## indium aluminum antimonide In3AlSb4 (space group R3m)
rMS-RPBEl results
formation energy from the elements: -0.1 eV per atom

## BiSbSeTe2 (space group P2/m), +1.5% uniaxial strain along [010]
r2SCAN+D3(BJ) results
lowest zone-center optical phonon frequency (negative if imaginary): 39.62 cm-1

## SrCa2F6 (space group P-31m)
PET-MAD-S 1.6+D3(BJ) (machine-learned potential) results
lowest zone-center optical phonon frequency (negative if imaginary): 53.77 cm-1

## scandium aluminum indium oxide Sc2AlInO6 (space group P2_1/c)
HSE06 hybrid DFT results
Al–neighbour distance averaged over the 6 closest atoms: 1.920 Å
In–neighbour distance averaged over the 6 closest atoms: 2.148 Å

## Sn2GeSi (space group P-6m2)
PBEsol+D3(BJ) results
formation energy from the elements: 0.1 eV per atom

## cesium thallium chloride Cs4TlCl5 (space group I4)
r2SCAN+SOC results
average volume per atom: 41 A^3/atom

## Cs3AgMoWO8 (space group P3m1)
mTASK results
remark: doubtful
harmonic mean of the directional hole effective masses: 7.295 mₑ

## Pd2Sn3 (space group P-3m1), on the lattice of Pd2Ga3
HSE06 hybrid DFT results
theoretical Eg: 0.0 eV

## LiCuGa2Se4 (space group I-42m)
DFT (PBEsol) results
bulk elastic modulus: 54 GPa

## Ga3PAs2 (space group P3m1)
DFT (PBEsol) results
average volume per atom: 22 A^3/atom

## Ni-Ta compound NiTa7 (space group P4/mmm)
r2SCAN meta-GGA results
average volume per atom: 17 A^3/atom

## cobalt tungsten silicide Co2WSi3 (space group P-4m2)
LDA (VWN) results
remark: doubtful: the gap is so narrow that the bands may be crossed or inverted
theoretical minimum direct band gap: 0.379 eV

## Ti2Pt2Ni2InAl (space group P-4m2), +1% uniaxial strain along [001], other dimensions held
r2SCAN+rVV10 results
theoretical Eg: 0.0 eV

## MgNb2Rh3 (space group P4/mmm)
PET-OMat-S (machine-learned potential) results
average volume per atom: 16 A^3/atom

## LiAg2Si (space group Fm-3m)
HISS results
theoretical Eg: 0.0 eV

## lithium bifluoride (LiHF2) (space group R-3m)
HSE06 hybrid DFT results
theoretical minimum direct band gap: 10.72 eV